Calculations on SiC7 [P-43m] with DFT-PBE (remark: without LO-TO splitting) yield a highest optical phonon frequency at Γ of 1212 cm⁻¹. With DFT-r2SCAN, we obtain for AlNbO4 [P-1] (remark: without LO-TO splitting) a highest optical phonon frequency at Γ of 977 cm⁻¹. With DFT-PBEsol, we obtain for CsCl-type CoFe (remark: doubtful; without LO-TO splitting) a highest optical phonon frequency at Γ of 249 cm⁻¹. Calculations on ordered K0.5Li0.5BiO3 [R3] with MACE-MPA-0 (machine-learned potential) (remark: without LO-TO splitting) yield a highest optical phonon frequency at Γ of 641 cm⁻¹. Calculations on Ge3C [P-4m2] with GFN1-xTB (tight binding) (remark: without LO-TO splitting) yield a highest optical phonon frequency at Γ of 442 cm⁻¹. Calculations on MgGeSi2N4 [I-4] with SevenNet-0 (machine-learned potential) (remark: doubtful: it relaxed to a cell whose proportions differ from the given one's by over 8%; without LO-TO splitting) yield a highest optical phonon frequency at Γ of 826 cm⁻¹. Calculations on InBPSb [R3m] with DFT-r2SCAN (remark: without LO-TO splitting) yield a highest optical phonon frequency at Γ of 681 cm⁻¹. With DFT (LDA), we obtain for ordered In0.5Ga0.5P0.5As0.5 [R3m] (-1.5% biaxial strain in the (0001) plane) (remark: without LO-TO splitting) a highest optical phonon frequency at Γ of 327 cm⁻¹. With MACE-MPA-0 (machine-learned potential), we obtain for CaGdCuO4 [I4mm] (remark: without LO-TO splitting) a highest optical phonon frequency at Γ of 683 cm⁻¹. With MACE-MPA-0 (machine-learned potential), we obtain for Pb2AlNbO6 [Amm2] (remark: without LO-TO splitting) a highest optical phonon frequency at Γ of 649 cm⁻¹. With PET-OMat-S (machine-learned potential), we obtain for SnSeN2S [I-4m2] (remark: without LO-TO splitting) a highest optical phonon frequency at Γ of 602 cm⁻¹. Calculations on 1T-tin diselenide with MACE-MPA-0+D3(BJ) (machine-learned potential) (remark: without LO-TO splitting) yield a highest optical phonon frequency at Γ of 212 cm⁻¹. With DFT-PBE, we obtain for a sheet of SnPtSe2S2 (remark: without LO-TO splitting) a highest optical phonon frequency at Γ of 321 cm⁻¹. With Stillinger-Weber (force field), we obtain for ordered ZnS0.625Se0.375 [P3m1] (remark: without LO-TO splitting) a highest optical phonon frequency at Γ of 463 cm⁻¹. Calculations on Mn2Mo [P6_3/mmc] with PET-OMat-S (machine-learned potential) (remark: without LO-TO splitting) yield a highest optical phonon frequency at Γ of 352 cm⁻¹. Calculations on Sb2Se2Te [R-3m] (-2% biaxial strain in the (0001) plane) with r²SCAN+rVV10 (remark: without LO-TO splitting) yield a highest optical phonon frequency at Γ of 207 cm⁻¹.